First-principles data

[RPBE] PtCu2 in Pnnm, on the lattice of PtGe2: electronic density of states near the Fermi level (within about 0.4 eV) = 0.659 states/eV per atom